Hf4Zr2Se11S, sheet by HSE03 (remark: doubtful: it includes the strain energy of another functional's geometry) -> enthalpy of mixing from the two-dimensional end members Hf2ZrS6 and Hf2ZrSe6 of the same structure type -0.461 meV/atom